First-principles data

We ran vdW-DF-cx on BaReO3 (barium rhenium oxide) (R-3m) (biaxially strained by +1.5% in the ordered crystal's own (111) plane) and found that its electronic density of states near the Fermi level (within about 0.4 eV) is 0.568 states/eV per atom.
We ran TPSS on a neutral Zr-on-Hf antisite in HfZrC2 (P4/mmm) (32-atom cell) and found that its electronic density of states near the Fermi level (within about 0.4 eV) is 0.149 states/eV per atom.
When neutral V(W) in tungsten mononitride (WN) (P3m1) (cell size N_atoms = 36) is calculated with LDA, the electronic density of states near the Fermi level (within about 0.4 eV) is 0.574 states/eV per atom.
We ran PBEsol on HfZrTi2Si4 (hafnium zirconium titanium silicide) (Pm) and found that its electronic density of states near the Fermi level (within about 0.4 eV) is 0.358 states/eV per atom.
We ran PBEsol on Zr2Mo3WN6 (zirconium molybdenum tungsten nitride) (Cm) and found that its electronic density of states near the Fermi level (within about 0.4 eV) is 0.301 states/eV per atom and its energy of mixing ΔE_mix (reference states: ZrMo2N3 and ZrW2N3, both in space group Cmc21) is -1.898 meV atom⁻¹.
We ran PBEsol on the Ru-Ir compound RuIr (P-6m2) and found that its electronic density of states near the Fermi level (within about 0.4 eV) is 0.947 states/eV per atom.
When Ni2GeSi (Pmc2_1) is calculated with r²SCAN, the electronic density of states near the Fermi level (within about 0.4 eV) is 0.270 states/eV per atom.
We ran PW91 on Cl substituting for O in RuO2 (Pa-3) (1 in 16) (remark: doubtful: the average over energy may be far from the value at the Fermi level itself, and can even change the other way) and found that its electronic density of states near the Fermi level (within about 0.4 eV) is 0.497 states/eV per atom.
We ran PBEsol on VW2Ta3C6 (vanadium tungsten tantalum carbide) (P-6) and found that its electronic density of states near the Fermi level (within about 0.4 eV) is 0.452 states/eV per atom.
We ran PBEsol on cubic BaNbO3 and found that its electronic density of states near the Fermi level (within about 0.4 eV) is 0.242 states/eV per atom.
We ran revTPSS on Ag(In) in Ti2InC (titanium indium carbide) (P6_3/mmc) (Ag doping level: 25%) and found that its electronic density of states near the Fermi level (within about 0.4 eV) is 0.490 states/eV per atom.
When Mo substituting for Ta in TiTaCo6 (P4/mmm) (1 in 4) is calculated with PBEsol, the electronic density of states near the Fermi level (within about 0.4 eV) is 1.095 states/eV per atom.
We ran PBEsol on neutral V(Ti) in ZrTiN (zirconium titanium nitride) (Cmmm) (cell size N_atoms = 24) and found that its electronic density of states near the Fermi level (within about 0.4 eV) is 0.635 states/eV per atom.
When the In-Sn compound InSn (I-4m2) is calculated with optB88-vdW, the electronic density of states near the Fermi level (within about 0.4 eV) is 0.533 states/eV per atom.
When Sn substituting for Sb in AuSb2 (Pa-3) (12.5% Sn) is calculated with r2SCAN+rVV10, the electronic density of states near the Fermi level (within about 0.4 eV) is 0.382 states/eV per atom.
We ran PBEsol on neutral Os(Mo) in Cr3Si-type Mo3Os (cell size N_atoms = 32) and found that its electronic density of states near the Fermi level (within about 0.4 eV) is 0.952 states/eV per atom.
When B substituting for N in TaNbCN (P3m1) (1 in 9) is calculated with PBE, the electronic density of states near the Fermi level (within about 0.4 eV) is 0.553 states/eV per atom.
When the Co-Ag-Cu compound CoAg2Cu (Cm) is calculated with PBEsol, the electronic density of states near the Fermi level (within about 0.4 eV) is 0.943 states/eV per atom, the spin polarisation in the vicinity of the Fermi level is -66.91 % and the largest local spin magnetic moment μ_spin is 1.703 μB.
We ran LDA on Ta substituting for Nb in TiNbGe4 (F222) (25% Ta) and found that its electronic density of states near the Fermi level (within about 0.4 eV) is 0.371 states/eV per atom.
We ran LDA on As substituting for Si in MnP-type NiSi (Pnma) (1 in 16) and found that its electronic density of states near the Fermi level (within about 0.4 eV) is 0.311 states/eV per atom.
When neutral Pd(Zn) in Pd-Zn compound Pd2Zn (Pnma) (cell size N_atoms = 24) is calculated with PBEsol (remark: doubtful), the electronic density of states near the Fermi level (within about 0.4 eV) is 0.487 states/eV per atom.
We ran PBE on Bi5SbAs6 (Cm) and found that its electronic density of states near the Fermi level (within about 0.4 eV) is 0.216 states/eV per atom and its energy of mixing ΔE_mix (reference states: SbAs and BiAs, both in space group C2/m) is 1.211 meV atom⁻¹.
We ran r²SCAN on Li(Mn) (site 1 of 3) in Mn6CuAlC2 (manganese copper aluminum carbide) (P4/mmm) (1-in-24 replacement) and found that its electronic density of states near the Fermi level (within about 0.4 eV) is 0.537 states/eV per atom, its spin polarisation in the vicinity of the Fermi level is -27.24 %, its net spin magnetization integrated over the cell is 57.3 μB and its largest local spin magnetic moment μ_spin is 2.711 μB.
When Ba3Ti2NbO9 (barium titanium niobium oxide) (P-3m1) is calculated with RPBE, the electronic density of states near the Fermi level (within about 0.4 eV) is 0.197 states/eV per atom.
We ran PBE on Hf(Nb) in NbWSi4 (niobium tungsten silicide) (C2/m) (doped with 25% hafnium and biaxially strained by -3% in the (001) plane (tetragonal {101})) and found that its electronic density of states near the Fermi level (within about 0.4 eV) is 0.254 states/eV per atom.
We ran PBE on NbTi3C4 (niobium titanium carbide) (Pmmm) and found that its electronic density of states near the Fermi level (within about 0.4 eV) is 0.241 states/eV per atom.
When a neutral Se-on-Te antisite (next to 2 Cd and 4 Mg) in Mg2Cd2SeTe3 (Pmmm) (32-atom cell) is calculated with r²SCAN, the electronic density of states near the Fermi level (within about 0.4 eV) is 0.094 states/eV per atom.
When a neutral Sn-on-Pb antisite in a sheet of PbSi3C3Sn (32-atom cell) is calculated with PBEsol (remark: doubtful), the electronic density of states near the Fermi level (within about 0.4 eV) is 0.209 states/eV per atom.
When WTiO4 (tungsten titanium oxide) (Pmmm) is calculated with SCAN, the electronic density of states near the Fermi level (within about 0.4 eV) is 0.446 states/eV per atom.
We ran PBE on N(H) in delta-titanium hydride (1-in-16 replacement) and found that its electronic density of states near the Fermi level (within about 0.4 eV) is 0.405 states/eV per atom.